amorphous InGaZnO4 with one O atom replaced by F, at an O site originally bonded to Ga at 2.02 Å, In at 2.11 Å, In at 2.16 Å, In at 2.29 Å by DFT-HSE06 (remark: a learned potential made the glass; not checked against measurements; one site in one model) => Fermi level, counted upwards from the conduction band minimum, at which the ion takes two electrons and parts into a neutral O vacancy and a distant ion (charge +1) 0.64 eV